DFT results

## In2Ge4O11 in P-1
rev-vdW-DF2 results
remark: doubtful
reciprocal of the direction-averaged inverse hole effective mass: 6.029 m₀

## Na3AgS2 in Ibam, -0.5% (001) biaxial strain
RPBE results
reciprocal of the direction-averaged inverse hole effective mass: 1.528 m₀
strain energy per atom: 0.182 meV/atom
mean in-plane stress σ∥ (positive = tensile): -0.238 GPa

## Al2B3N3P2 in Cm, P = 20 GPa
DFT (LDA) results
remark: doubtful
reciprocal of the direction-averaged inverse hole effective mass: 0.445 m₀

## Ge2SnSiO8 in Immm, -2.4% biaxial strain in the (010) plane
DFT-PBEsol results
reciprocal of the direction-averaged inverse hole effective mass: 1.291 m₀
strain energy per atom: 23.56 meV/atom
mean in-plane stress σ∥ (positive = tensile): -16.44 GPa

## K2Ag2SeTe in P4mm
PBE+D3 results
remark: doubtful
reciprocal of the direction-averaged inverse hole effective mass: 0.357 m₀

## Cu2InGaO4 in C2/m, P = 7.5 GPa
DFT (LDA) results
remark: doubtful
reciprocal of the direction-averaged inverse hole effective mass: 1.415 m₀

## PbSi4C5 in I-4
DFT-PBE results
reciprocal of the direction-averaged inverse hole effective mass: 0.506 m₀

## YScIn2N4 in Cm, shear strain of +3% between the [001] and [010] directions
DFT-PBEsol results
remark: doubtful
reciprocal of the direction-averaged inverse hole effective mass: 0.554 m₀

## Mo4Se7Te in Cm, +1% uniaxial strain along [001]
GFN1-xTB (tight binding) results
reciprocal of the direction-averaged inverse hole effective mass: 2.361 m₀

## PbGeCl2I2 in R-3m
rev-vdW-DF2 results
reciprocal of the direction-averaged inverse hole effective mass: 1.533 m₀

## Pb3Sn2TiO9 in Pm, -0.8% (001) biaxial strain
AM05 results
reciprocal of the direction-averaged inverse hole effective mass: 0.787 m₀

## In2AlSb3 in Imm2
DFT-PBE results
remark: doubtful: the gap is so narrow that the bands may be inverted
reciprocal of the direction-averaged inverse hole effective mass: 0.052 m₀

## hafnium tetrachloride in P2/c, +1% uniaxial deformation along [001]
PBE+D3(BJ) results
remark: doubtful
reciprocal of the direction-averaged inverse hole effective mass: 1.710 m₀

## GeSi3O8 in Pmmm, (001) biaxial strain, ε∥ = +2.4%, ε⊥ = 0
GLLB-SC results
reciprocal of the direction-averaged inverse hole effective mass: 1.389 m₀

## Sn3Ge2SiN8 in C2/m, +2% strain along the [001] axis, no transverse cell relaxation
DFT-PBEsol results
reciprocal of the direction-averaged inverse hole effective mass: 0.922 m₀
strain energy per atom: 5.505 meV/atom
uniaxial normal stress (compression negative): 7.922 GPa

## Al2TaNbO8 in Pnc2, -0.75% (100) biaxial strain
DFT-PBEsol results
remark: doubtful
reciprocal of the direction-averaged inverse hole effective mass: 1.454 m₀